First-principles data

rVV10+SOC predicts that a free-standing 2D crystal of orthorhombic neptunium triiodide in Cmcm (3-layer) has an E_vac − E_VBM of 4.9 eV. HSE06 gives a free-standing 2D crystal of triclinic MnTa₂F₁₂ in P-1 (1-layer) an E_vac − E_VBM of 9.0 eV. HSE06 predicts that orthorhombic MgZn₂S₃(100) surface in Cmc2₁ (5.8-Å-thick slab) has an E_vac − E_VBM of 7.2 eV. vdW-DF3-opt1 predicts that a (010)-oriented film of CuGeSiP₃ (with a thickness of about 8 Å, orientation given in the ordered crystal's own axes) has an E_vac − E_VBM of 5.3 eV. vdW-DF2 gives tetragonal zinc telluride(100) surface in P4₂/mnm (14.8-Å-thick slab) an E_vac − E_VBM of 5.5 eV. Experiment gives ZnTe (F-43m) an ionisation energy of 5.79 eV. HSE06 gives orthorhombic aluminum oxide(100) surface in Cmc2₁ (14.6-Å-thick slab) an E_vac − E_VBM of 9.8 eV. HSE06 predicts that the (110) surface of VO2 in Cmcm (14.0 Å film) has an E_vac − E_VBM of 5.0 eV. HSE06 predicts that the (100) surface of In4GaAs4Sb in Imm2 (8.6 Å film) has an E_vac − E_VBM of 5.0 eV. PBEsol gives the (100) surface of Ca2MoO5 in C2 (4.3 Å film) an E_vac − E_VBM of 5.0 eV. LDA gives monoclinic InTaO₃(010) surface in C2/m (8.3-Å-thick slab) an E_vac − E_VBM of 4.8 eV. HISS gives orthorhombic HfSi₂C₃(100) surface in Imm2 (6.4-Å-thick slab) an E_vac − E_VBM of 5.0 eV. vdW-DF-C09 predicts that orthorhombic In₃NP₂(110) surface in Cmc2₁ (3.8-Å-thick slab) has an E_vac − E_VBM of 5.4 eV.